First-principles data

Q: What does r2SCAN give for Co in dilute solid solution in perovskite IrSrO3 (remark: it replaces Ir)?
A: The heat of solution at saturation is -0.42 eV, the change of volume is -2.3 Å³ per solute atom and the solute moment is 2.7 μB.

Q: What does HSE06 give for a La–Ca defect pair (La_Al–Ca_Al) in sapphire (alumina)?
A: The net spin moment (charge 0) is 1 μB and the net spin moment (charge -1) is 0 μB.

Q: What does r2SCAN give for the (100) surface of Zn2GeAs4 [Pnma] (ending in As over Zn2GeAs, from the bulk band edges)?
A: The ionization potential is 5.04 eV.

Task: estimate the r2SCAN+rVV10 result for PdRh2Te6 [P-31m].
Answer: layer strain when freed -4.9 %, layer spacing in the crystal 5.28 Å and shortest contact between layers 3.39 Å

Q: What does r2SCAN+rVV10 give for C13H12Cl2N4OPb [P-1]?
A: The nearest neighbours (N–H) is 1.03 Å, the nearest neighbours (C–H) is 1.08 Å, the nearest neighbours (C–O) is 1.24 Å, the nearest neighbours (C–N) is 1.29 Å, the nearest neighbours (C–C) is 1.38 Å and the nearest neighbours (H–Cl) is 2.27 Å.

Task: estimate the r2SCAN+rVV10 with HSE06 band edges result for a Sn vacancy (V_Sn) in Sn2TeSe6 [C2/m] (optimal growth conditions for forming the defect).
Answer: formation energy with Fermi level in mid gap 1.16 eV

Q: What does r2SCAN+rVV10 with HSE06 band edges give for antisite Mg on the Ga sublattice (Mg_Ga) in GaMg2AgTe4 [I-42m]?
A: The unpaired electrons (charge 0) is 1 and the unpaired electrons (charge -1) is 0.00.

Q: What does r2SCAN give for the (100) surface of La2C2Cl [C2/c] (ending in half a plane of Cl over La)?
A: The outer atoms move out from slab middle (Cl) is -0.21 Å.

Q: What does r2SCAN give for the In_Yb + Yb_In antisite pair in AuCu3-type In3Yb (charge: 0)?
A: The energy to exchange two nearby atoms is 2.22 eV.

Q: What does r2SCAN give for the (131) face of Sn3PtLa [Cmmm] (outermost layer PtSn3, subsurface 2 La)?
A: The tensile surface stress averaged over directions is 0.2 N/m.

Q: What does r2SCAN give for the (010) surface of La(SO4)Cl [P21/c] (ending in O (out of SO2) over Cl, SO (out of SO2), O, O, La, La, O, O and SO2)?
A: The filled surface states above valence top is 0.72 eV, the empty surface states below conduction bottom is 0.14 eV and the tensile surface stress averaged over directions is 1.2 N/m.

Q: What does r2SCAN give for the (11-21) surface of ZrRuSi [P-62m] (ending in 2 Si over 2 Zr)?
A: The work function is 4.18 eV.

Q: What does r2SCAN+U give for the (0001) surface of Ba3NiNb2O9 [P-3m1] (ending in half a plane of Ni over BaO3)?
A: The empty surface states below conduction bottom is 0.71 eV and the tensile surface stress averaged over directions is -1.4 N/m.

Q: What does HSE06 give for the (100) face of lead titanate (PbTiO3) [P2_1/m] (outermost layer Pb, subsurface O, from the bulk band edges)?
A: The electron affinity is 1.59 eV.

Q: What does r2SCAN+rVV10 give for SnMgF4 [C2]?
A: The exfoliation energy is 31.0 meV/Å², the exfoliation energy is 69 meV/atom, the exfoliation energy without relaxing the layer is 44.9 meV/Å² and the layer ionisation energy is 6.80 eV.

Task: estimate the HSE06 result for a configurationally random alloy of GeTe0.062Se0.938 [Pnma].
Answer: calculated band gap 1.30 eV

Q: What does r2SCAN give for the (010) face of CuZr2Si4 [Cmcm] (outermost layer Si, subsurface Zr)?
A: The work function is 4.10 eV.

Q: What does r2SCAN give for a H–F defect pair (H_i–F_O) in disilicon dinitride oxide (Si2N2O) [Cmc2_1]?
A: The metastable transition level above valence band (+2/+1) is 2.30 eV and the metastable transition level above valence band (-1/-2) is 3.78 eV.

Task: estimate the r2SCAN with HSE06 band edges result for a substitutional Zr impurity at the La site (Zr_La) in GaLa2N3 [C2/c] (8f position, fractional coordinates 0.24, 0.21, 0.85, with the compound's decomposition products as reservoirs) (remark: further charges may be stable).
Answer: formation energy with Fermi level in mid gap 1.18 eV

Q: What does r2SCAN give for the (010) surface of Ba8NiPdAu2 [P2/m] (ending in Ba2Pd over Ba2Au and, on the other side, ending in Ba2Au over Ba2Ni)?
A: The mean surface energy is 0.48 J/m² and the mean tensile surface stress averaged over directions is 0.2 N/m.

Task: estimate the r2SCAN+rVV10 result for a configurationally random alloy of ZnInAlTe4 [I-4].
Answer: mean nearest neighbour distances (In–Te) 2.80 Å and mean nearest neighbour distances (Al–Te) 2.64 Å

Q: What does r2SCAN with HSE06 band edges give for Al on B's site in B [Pnnm] (site 4g at 0.33 0.98 0)?
A: The unpaired electrons (charge +2) is 0.00, the unpaired electrons (charge +1) is 1 and the unpaired electrons (charge 0) is 0.00.

Task: estimate the r2SCAN result for the (311) surface of CaIn2O4 [Fd-3m] (ending in half a plane of In over 3 O).
Answer: calculated gap at face 0.72 eV

Task: estimate the r2SCAN result for the (110) surface of Nb3Al2N [P4132] (ending in 2 Nb over 2 Al).
Answer: work function 4.08 eV